First-principles data

compound	symmetry	case	method	remark	energy of substitution [eV]
Ga₄In₂S₃Te₃	-	point defect I_Te (next to 3 Ga) in a sheet, 1-in-9 replacement	DFT-LDA	doubtful: it includes the strain energy of another functional's geometry	0.41
L12 Fe₃Ge	-	point defect Mg_Fe, 1-in-24 replacement	GGA-PBEsol	-	0.87
B1 lead monotelluride	-	point defect Sn_Te, 1-in-16 replacement	GGA-PBEsol	doubtful	1.78
As₂Ga₃InP₂	P4̄m2	point defect N_P, 1-in-8 replacement	PET-MAD-S 1.6 (machine-learned potential)	-	1.41
SrLaSi4	I-4m2	Ta substituting for Sr, 1 in 9	PET-MAD-S 1.6 (machine-learned potential)	-	3.39
intermetallic Y₂IrGa₃	P6₃/mmc	point defect Ge_Ga, 1-in-18 replacement	r2SCAN meta-GGA	-	0.49
As₂Ge₂Te₅	P3̄m1	point defect W_As, 1-in-8 replacement	r2SCAN meta-GGA	doubtful: it includes the strain energy of another functional's geometry	0.87
intermetallic TiTaNbMo₆	Fmm2	point defect Zr_Nb, 1-in-4 replacement	r2SCAN meta-GGA	-	0.68
andalusite (Al₂O₅Si)	-	point defect Li_Si, 1-in-4 replacement	MACE-MPA-0 (machine-learned potential)	-	9.52
intermetallic Cu₃In	P6₃/mmc	point defect Hg_In, 1-in-6 replacement	LAK	doubtful: it includes the strain energy of another functional's geometry	1.05
Li4Pt3Si	R32	As substituting for Si, 1 in 4	MS0	doubtful: it includes the strain energy of another functional's geometry	0.62
strontium calcium oxide (Sr₅CaO₆)	C2/m	point defect S_O (site 2 of 2), 1-in-24 replacement	r2SCAN meta-GGA	-	2.42
intermetallic Pt₂CuAl	P4/mmm	point defect In_Cu, 1-in-8 replacement	PET-OMat-S (machine-learned potential)	-	0.35
Fe3Al	Fm-3m	Nb substituting for Fe (next to 4 Al and 4 Fe), 1 in 24	GGA-PBEsol	-	0.81
In3Ga2As2Sb3	C2	N substituting for As (next to 4 In), 1 in 6	MACE-MPA-0 (machine-learned potential)	-	1.42
intermetallic Mg₃Y₃Ir₂Zn	P31m	point defect Ta_Y, 1-in-9 replacement	vdW-DF-cx	doubtful: it includes the strain energy of another functional's geometry	1.71
CuAl2-type NiTa₂	-	point defect Ga_Ni, 1-in-8 replacement	SevenNet-l3i5 (machine-learned potential)	-	0.47
tetragonal zircon BiVO4	I41/amd	In substituting for Bi, 1 in 8	GGA-PBEsol	-	0.17
D019 trititanium aluminide	-	point defect Au_Ti, 1-in-18 replacement	MACE-MPA-0+D3(BJ) (machine-learned potential)	-	-0.33
AlGa₇N₆P₂	Cm	point defect C_P (next to 1 Al and 3 Ga), 1-in-4 replacement	PET-OMat-S+D3(BJ) (machine-learned potential)	-	1.13
tungsten digermanide (WGe₂)	I4/mmm	point defect Sn_W, 1-in-9 replacement	GGA-PBEsol	-	3.36
AlFeMnMoV	R3m	point defect Ga_Al, 1-in-7 replacement	r2SCAN meta-GGA	-	0.42
Hf3VS8	P2/m	Nb substituting for Hf (site 1 of 3), 1 in 6	r2SCAN+D3(BJ)-ATM	doubtful: it includes the strain energy of another functional's geometry	2.00
intermetallic Sr₂Au₄AgZn₃	C222	point defect Ni_Zn (5-fold site), 1-in-9 replacement	r2SCAN meta-GGA	-	0.87
magnesium gold fluoride (MgAu₂F₈)	C2/m	point defect S_F (site 1 of 3), 1-in-24 replacement	SevenNet-0 (machine-learned potential)	doubtful: it includes the strain energy of another functional's geometry	2.82
TeI4	P-1	Cl substituting for I (1-fold site), 1 in 24	DFT-LDA	doubtful: it includes the strain energy of another functional's geometry	-0.20
C₂NZr₆	P3̄1m	point defect Nb_Zr, 1-in-18 replacement	GGA-PBEsol	-	0.47
Bi3SbS3Te3	Cm	As substituting for S (next to 3 Bi), 1 in 9	HSE06+D3(BJ)	doubtful: it includes the strain energy of another functional's geometry	1.45
intermetallic Zr₅AlSn₃	P6₃/mcm	point defect Si_Al, 1-in-4 replacement	GGA-PBEsol	-	-1.21
intermetallic Ni₂Cu₃Al₃	P6̄2m	point defect Zn_Al, 1-in-9 replacement	r2SCAN+SOC	doubtful: it includes the strain energy of another functional's geometry	0.75
CaYSc2Se4	P2/m	Zr substituting for Ca, 1 in 4	r2SCAN meta-GGA	-	2.14
L12 Fe₃Ga	-	point defect Ag_Ga, 1-in-8 replacement	r2SCAN+rVV10	-	2.09